[r2SCAN+rVV10] orthorhombic (Pca2_1) Hf0.5Zr0.5O2(001) ferroelectric capacitor with Ti-terminated TiN(111) electrodes at zero bias, 8 cation planes thick, ordered alloy, rock-salt TiN strained to fit the film, abrupt single-domain model, polarization counted from cubic fluorite, with 1 O added for each outermost cation at its top interface, polarized away from the top interface (remark: the same calculation in HSE06 missed its lab check; the film became distorted at an interface): n-type Schottky barrier with polarisation pointing away from the interface = 1.46 eV, Φn (P pointing toward the interface) = 0.46 eV, depth of the valence-band maximum below the electrode Fermi level (P away from the interface) = 3.10 eV, p-type Schottky barrier with polarisation pointing towards the interface = 4.10 eV
[TASK on r2SCAN+rVV10 geometries] a shorted capacitor of polar (Pca21) Hf0.5Zr0.5O2 (001) between Mo(111) electrodes, 8 cation planes thick, ordered alloy, bcc Mo strained to fit the film, abrupt single-domain model, polarization counted from cubic fluorite (remark: the same calculation in HSE06 missed its lab check; the electrode is strained by up to 6.3%; an electrode reconstructed): n-type Schottky barrier with polarisation pointing away from the interface = 1.63 eV, Φn (P pointing toward the interface) = 2.54 eV, depth of the valence-band maximum below the electrode Fermi level (P away from the interface) = 3.72 eV, p-type Schottky barrier with polarisation pointing towards the interface = 2.81 eV
[r2SCAN+rVV10] a shorted capacitor of polar (Pca21) Hf0.5Zr0.5O2 (111) between Ru(0001) electrodes, 6 cation planes thick, ordered alloy, hcp Ru strained to fit the film, abrupt single-domain model, polarization counted from cubic fluorite, with Ta in place of all the outermost cations and 1/2 O added for each outermost cation at its top interface, polarized toward the top interface (remark: the same calculation in HSE06 missed its lab check; the film became distorted at an interface): n-type Schottky barrier with polarisation pointing away from the interface = 1.71 eV, Φn (P pointing toward the interface) = 1.27 eV, depth of the valence-band maximum below the electrode Fermi level (P away from the interface) = 2.86 eV, p-type Schottky barrier with polarisation pointing towards the interface = 3.30 eV